r²SCAN+U shifted to the HSE06 gap predicts that hexagonal ordered Ba₀.₅Sr₀.₅CoO₃ (P-6m2) has a refractive index at 589 nm (across c) of 2.38 and a refractive index at 589 nm (along c) of 2.77.

r2SCAN predicts that hexagonal intermetallic BaMg₅ (P6/mmm) has a unscreened plasma energy of free electrons of 4.38 eV, a least unscreened plasma energy over polarisations of 4.13 eV, a lowest plasmon of 9.43 eV, a plasmonic quality −ε1/ε2 at 633 nm of 0.99, a sunlight absorbed by an opaque piece of 29 % and a daylight through a 10 nm film of 27 %.